compound	space group	case	functional	remark	result
O3SiTl	P-31m, no. 162	-	HSE06	-	density 6.445 g/cm³; mean distance to the nearest neighbour 1.777 Å; lattice constant a 5.350 Å; lattice constant c 5.832 Å; mean distance from the Tl site to its 6 nearest neighbours 2.257 Å
ScAuTe2	R-3m	-	HSE06	-	theoretical smallest direct gap 1.635 eV
Rh2ScSi2	I4/mmm, no. 139	-	r2SCAN	-	resistivity from phonons at 300 K (in the basal plane) 25.27 μΩ cm; resistivity from phonons at 300 K (along c) 11.50 μΩ cm; electron-phonon coupling constant λ 0.303; electrons' mean free path at 300 K 9.117 nm
L12 Ni3Pt	Pm-3m, no. 221	(001) in-plane biaxial strain of +1%	r2SCAN+rVV10	-	density of states within about 0.2 eV of the Fermi level 1.223 states/eV per atom; mean Fermi velocity 2.991 10⁵ m/s; spin polarisation near the Fermi level -74.53 %; largest spin moment on one atom 0.884 μB; energy relative to the unstrained cell 2.303 meV/atom; mean in-plane stress, positive in tension 2.965 GPa
Ti6HfNb2In3	Cmmm	+2.4% biaxial strain in the (001) plane, other dimensions held	r2SCAN	without LO-TO splitting	highest zone-center phonon frequency 234 cm⁻¹
AuPd7	Fm-3m, no. 225	-	PBEsol	without LO-TO splitting	highest zone-center phonon frequency 226 cm⁻¹
Cu3Pd3V2	C222, no. 21	-	WC	not the ground state; doubtful: it includes the strain energy of another functional's geometry	formation energy -0.09 eV per atom
Al2NP	Pmc21, no. 26	(010) in-plane biaxial strain of -1%	r2SCAN	-	lowest optical phonon at the zone centre (negative if imaginary) 148.9 cm⁻¹; mean lattice thermal conductivity at 300 K 65.50 W/(m K); mean lattice thermal conductivity at 300 K with a single isotope of each element 65.51 W/(m K)